Computed values

rev-vdW-DF2 gives MoO(PhMe) adsorbed on Mo(110) a minimum Mo(ads)-Mo(surf) bond distance of 2.43 Å, a nearest surface Mo distance from adsorbate C of 2.16 Å, a nearest surface Mo distance from adsorbate O of 2.10 Å, a maximum C–C bond distance in the adsorbate of 1.51 Å, a Mo–C bond length in the adsorbate of 2.39 Å and a Mo–H bond length in the adsorbate of 2.02 Å.
rev-vdW-DF2 gives Mo((CH3)3CN)(NH2) adsorbed on Mo/N-terminated β-Mo2N(001) (remark: the program warned about an electronic state) a minimum Mo(ads)-Mo(surf) bond distance of 2.63 Å, a nearest surface Mo distance from adsorbate N of 2.06 Å, a d_C–C of the adsorbed species of 1.54 Å, a longest Mo–N bond in the adsorbed species of 2.10 Å and a C–N bond length in the adsorbate of 1.46 Å.